{"compound": "bare monoclinic HfO2(-111)", "system": "ordered monolayer of the thiol C4H10S (R-SH → RS* + H*, R = butyl, H* on a surface anion), 4.58 molecules per nm², 2 per cell", "method": "rev-vdW-DF2", "remark": "protons moved, so the layer isn't quite the equation's product", "number of gauche dihedrals in the tail chains [per cell]": 0, "average number of bonds to the surface [per molecule]": 1, "mean molecule–substrate sulfur–hafnium bond distance [angstrom]": 2.71}
{"compound": "bare Ru(0001)", "system": "ordered monolayer of the phosphonic acid C10H6F17O3P (R-PO(OH)2 → RPO3* + H2, R = 1H,1H,2H,2H-perfluorodecyl), 3.17 molecules per nm², 2 per cell", "method": "rev-vdW-DF2", "number of gauche dihedrals in the tail chains [per cell]": 0, "average number of bonds to the surface [per molecule]": 3, "mean molecule–substrate oxygen–ruthenium bond distance [angstrom]": 2.06}
{"compound": "clean anatase TiO2(101) surface", "system": "ordered monolayer of the amine C4H11N (R-NH2 → RNH2*, R = butyl), grafting density 2.58 molecules/nm², 1 per simulation cell", "method": "rev-vdW-DF2", "number of gauche dihedrals in the tail chains [per cell]": 0, "average number of bonds to the surface [per molecule]": 1, "adsorbate–substrate bond distance r(N–Ti) [angstrom]": 2.29}
{"compound": "bare (001)-oriented monoclinic WO3 surface", "system": "ordered monolayer of the phosphonic acid C18H39O3P (R-PO(OH)2 → RPO3H* + H*, R = octadecyl, H* on a surface anion), grafting density 3.69 molecules/nm², 2 per simulation cell", "method": "rev-vdW-DF2", "remark": "protons moved, so the layer isn't quite the equation's product", "number of gauche dihedrals in the tail chains [per cell]": 0, "average number of bonds to the surface [per molecule]": 1, "mean molecule–substrate oxygen–tungsten bond distance [angstrom]": 2.17}
{"compound": "clean TiN(100) surface", "system": "ordered monolayer of the thiol C11H24OS (R-SH → RS* + ½ H2, R = 11-hydroxyundecyl), grafting density 3.74 molecules/nm², 1 per simulation cell", "method": "rev-vdW-DF2", "number of gauche dihedrals in the tail chains [per cell]": 0, "average number of bonds to the surface [per molecule]": 2, "mean molecule–substrate sulfur–titanium bond distance [angstrom]": 2.63}
{"compound": "clean (0001) facet of α-phase Al2O3", "system": "ordered monolayer of the amine C18H39N (R-NH2 → RNH2*, R = octadecyl), grafting density 3.41 molecules/nm², 2 per simulation cell", "method": "rev-vdW-DF2", "number of gauche dihedrals in the tail chains [per cell]": 0, "average number of bonds to the surface [per molecule]": 1, "mean molecule–substrate nitrogen–aluminum bond distance [angstrom]": 2.02}
{"compound": "bare Ag(111) surface", "system": "ordered monolayer of the phosphonic acid C10H6F17O3P (R-PO(OH)2 → RPO3H* + ½ H2, R = 1H,1H,2H,2H-perfluorodecyl), grafting density 2.32 molecules/nm², 1 per simulation cell", "method": "rev-vdW-DF2", "number of gauche dihedrals in the tail chains [per cell]": 0, "average number of bonds to the surface [per molecule]": 3, "mean molecule–substrate oxygen–silver bond distance [angstrom]": 2.40}
{"compound": "bare Pt(111) surface", "system": "ordered monolayer of the thiol C12H26S (R-SH → RS* + ½ H2, R = dodecyl), grafting density 4.28 molecules/nm², 2 per simulation cell", "method": "rev-vdW-DF2", "number of gauche dihedrals in the tail chains [per cell]": 0, "average number of bonds to the surface [per molecule]": 2.5, "mean molecule–substrate sulfur–platinum bond distance [angstrom]": 2.43}